DFT results

According to DFT-LDA, Hf₅Nb₃ [#6] (at 20 GPa) has a N(E) within ~0.2 eV of E_F of 1.032 states/eV per atom.
At the GGA-PBE level, Ge₂SiC [#25] shows a N(E) within ~0.2 eV of E_F of 0.230 states/eV per atom and a mean magnitude of the group velocity on the Fermi surface of 9.095 10⁵ m/s.
According to DFT-LDA, Ge₂Ga₂Te₅ [#164] (-2.4% biaxial strain in the (0001) plane) (remark: doubtful) has a N(E) within ~0.2 eV of E_F of 0.405 states/eV per atom and a total energy per atom referenced to zero strain of 9.241 meV/atom.
According to r²SCAN, NbSiC2 [P63mc] has a N(E) within ~0.2 eV of E_F of 0.395 states/eV per atom.
At the r²SCAN level, Ta₃Al₅ [#47] (+3% shear strain between [010] and [001]) shows a N(E) within ~0.2 eV of E_F of 0.447 states/eV per atom, a total energy per atom referenced to zero strain of 4.600 meV/atom and a shear stress of 3.036 GPa.
According to optB86b-vdW, a sheet of Ge has a N(E) within ~0.2 eV of E_F of 0.189 states/eV per atom.
According to DFT-LDA, Fe₄CoPt₃ [#139] has a N(E) within ~0.2 eV of E_F of 0.905 states/eV per atom, a spin polarization around the Fermi energy of -44.04 % and a max. atomic spin moment m_s of 2.741 μB.
At the GGA-PBE level, B2 CuZr (+0.5% uniaxial strain along [110]) shows a N(E) within ~0.2 eV of E_F of 1.331 states/eV per atom and a mean magnitude of the group velocity on the Fermi surface of 3.040 10⁵ m/s.
At the GGA-PBE level, Cu3Al [Pmmn] (+0.5% biaxial strain in the (010) plane) shows a N(E) within ~0.2 eV of E_F of 0.332 states/eV per atom, a total energy per atom referenced to zero strain of 0.273 meV/atom and an avg. in-plane stress (+ = tension) of 1.131 GPa.
At the GGA-PBE level, Pt₂Si₃ [#194] (+0.8% biaxial strain in the (0001) plane) shows a N(E) within ~0.2 eV of E_F of 0.312 states/eV per atom, a total energy per atom referenced to zero strain of 2.006 meV/atom and an avg. in-plane stress (+ = tension) of 2.469 GPa.
At the PW91 level, MnFePdNi₅ [#123] shows a N(E) within ~0.2 eV of E_F of 0.731 states/eV per atom, a spin polarization around the Fermi energy of -37.30 % and a max. atomic spin moment m_s of 3.238 μB.
According to GGA-PBEsol, MnP-type WP [Pnma] has a N(E) within ~0.2 eV of E_F of 0.398 states/eV per atom.
At the r²SCAN level, HfZr₂N₃ [#71] (+2% biaxial strain in the (100) plane, other dimensions held) shows a N(E) within ~0.2 eV of E_F of 0.328 states/eV per atom, a total energy per atom referenced to zero strain of 18.15 meV/atom and an avg. in-plane stress (+ = tension) of 11.54 GPa.
According to r2SCAN+D3(BJ), Pt₃TeSSe₄ [#8] (at 1 GPa) has a N(E) within ~0.2 eV of E_F of 0.154 states/eV per atom.
According to GGA-PBE, Li₂Mg₃As₂S [#123] has a N(E) within ~0.2 eV of E_F of 0.188 states/eV per atom.
According to LAK, YAg2P2 [I4/mmm] has a N(E) within ~0.2 eV of E_F of 0.386 states/eV per atom.